DFT results

HSE06 run on rutile magnesium fluoride (space group P42/mnm), lead substitutional on magnesium finished: dNN(Pb–F) at q = -1 = 2.32 Å, displacement of Pb from the lattice site in charge state -1 = 0.09 Å, dNN(Pb–F) at q = -2 = 2.44 Å, displacement of Pb from the lattice site in charge state -2 = 0.65 Å